- atomic O adsorbed on Ru(0001) precovered with 1.3 hfac per nm², 1.59 nm² cell, hfac: hexafluoroacetylacetonate: optB88-vdW//rev-vdW-DF2 (remark: the same calculation in rev-vdW-DF2 missed its lab check on clean surfaces; the clean surface's cell may differ in width) adsorption energy penalty vs. the clean surface (positive = weaker binding) -0.07 eV
- RuH2(PF3)4 adsorbed on Al-terminated RuAl(100) precovered with 14.9 Al per nm², 1.61 nm² cell: r2SCAN+rVV10//rev-vdW-DF2 (remark: the same calculation in rev-vdW-DF2 missed its lab check on clean surfaces; an adsorbed state may be short-lived; the layer is metastable) adsorption energy penalty vs. the clean surface (positive = weaker binding) 0.04 eV
- Al(CH3)3 adsorbed on aluminum-terminated Al3Ti(110) after deposition of 17.1 at./nm² of aluminum, A = 1.4 nm²: rev-vdW-DF2 (remark: this method missed its lab check on clean surfaces; an adsorbed state may be short-lived) adsorption energy penalty vs. the clean surface (positive = weaker binding) 0.24 eV
- (CH3)2NNH2 adsorbed on Ir(111) precovered with 2.5 Me-amd per nm², 1.61 nm² cell, Me-amd: N,N'-dimethylacetamidinate: RPBE//rev-vdW-DF2 (remark: the same calculation in rev-vdW-DF2 missed its lab check on clean surfaces; the clean surface's cell may differ in width) adsorption energy penalty vs. the clean surface (positive = weaker binding) 1.15 eV